Computed values

Si-site vanadium in 4H-SiC (1×10²⁰ cm⁻³ defects of charge +1 on quasi-cubic Si sites of the 4H lattice, ignoring scattering by free carriers) was studied in PBEsol (partly with r2SCAN force constants) + T-matrix and Boltzmann transport (remark: the same calculation in r2SCAN missed its lab check on dopants that give free carriers; from a small supercell, whose images affect the defect strongly), where its mean phonon-defect scattering rate τ⁻¹ at 2 THz from the mass perturbation V_M alone equals 0.059 ns⁻¹, its mean phonon-defect scattering rate τ⁻¹ at 3 THz from the mass perturbation V_M alone equals 0.34 ns⁻¹, its mean phonon-defect scattering rate τ⁻¹ at 4 THz from the mass perturbation V_M alone equals 1.3 ns⁻¹, its mean phonon-defect scattering rate τ⁻¹ at 6 THz from the mass perturbation V_M alone equals 15 ns⁻¹, its mean phonon-defect scattering rate τ⁻¹ at 8 THz from the mass perturbation V_M alone equals 70 ns⁻¹ and its mean phonon-defect scattering rate τ⁻¹ at 12 THz from the mass perturbation V_M alone equals 34 ns⁻¹. Within HSE06 (partly with r2SCAN force constants) + T-matrix and Boltzmann transport, In-site Mg (Mg_In) in ZB InP (defect charge -1, concentration 1e20 cm⁻³, carrier-phonon scattering not included) (remark: the same calculation in r2SCAN missed its lab check on dopants that give free carriers; the change in the bonds probably reaches beyond the atoms calculated) is found to have a mean phonon-defect scattering rate τ⁻¹ at 0.5 THz from the mass perturbation V_M alone of 0.027 ns⁻¹, a mean phonon-defect scattering rate τ⁻¹ at 1 THz from the mass perturbation V_M alone of 0.48 ns⁻¹, a mean phonon-defect scattering rate τ⁻¹ at 1.5 THz from the mass perturbation V_M alone of 2.9 ns⁻¹, a mean phonon-defect scattering rate τ⁻¹ at 2 THz from the mass perturbation V_M alone of 13 ns⁻¹ and a mean phonon-defect scattering rate τ⁻¹ at 3 THz from the mass perturbation V_M alone of 73 ns⁻¹. P-site Sn (Sn_P) in cubic BP (defect charge -1, concentration 1e20 cm⁻³, carrier-phonon scattering not included) was studied in r2SCAN + T-matrix and Boltzmann transport (remark: this method missed its lab check on dopants that give free carriers), where its mean phonon-defect scattering rate τ⁻¹ at 1.5 THz from the mass perturbation V_M alone equals 0.32 ns⁻¹, its mean phonon-defect scattering rate τ⁻¹ at 2 THz from the mass perturbation V_M alone equals 1.2 ns⁻¹, its mean phonon-defect scattering rate τ⁻¹ at 3 THz from the mass perturbation V_M alone equals 10 ns⁻¹, its mean phonon-defect scattering rate τ⁻¹ at 4 THz from the mass perturbation V_M alone equals 91 ns⁻¹, its mean phonon-defect scattering rate τ⁻¹ at 6 THz from the mass perturbation V_M alone equals 180 ns⁻¹ and its mean phonon-defect scattering rate τ⁻¹ at 8 THz from the mass perturbation V_M alone equals 80 ns⁻¹. N-site Si (Si_N) in cubic BN (1 × 10^20 defects per cm^3, each with charge +2 and 3 unpaired electrons, no phonon scattering by free carriers) was studied in HSE06 (partly with r2SCAN force constants) + T-matrix and Boltzmann transport (remark: the same calculation in r2SCAN missed its lab check on dopants that give free carriers; leaves out scattering by the defect's spin or reorientation; from a small supercell, whose images affect the defect strongly), where its mean phonon-defect scattering rate τ⁻¹ at 3 THz from the mass perturbation V_M alone equals 0.028 ns⁻¹, its mean phonon-defect scattering rate τ⁻¹ at 4 THz from the mass perturbation V_M alone equals 0.093 ns⁻¹, its mean phonon-defect scattering rate τ⁻¹ at 6 THz from the mass perturbation V_M alone equals 0.56 ns⁻¹, its mean phonon-defect scattering rate τ⁻¹ at 8 THz from the mass perturbation V_M alone equals 2.3 ns⁻¹, its mean phonon-defect scattering rate τ⁻¹ at 12 THz from the mass perturbation V_M alone equals 26 ns⁻¹ and its mean phonon-defect scattering rate τ⁻¹ at 16 THz from the mass perturbation V_M alone equals 63 ns⁻¹.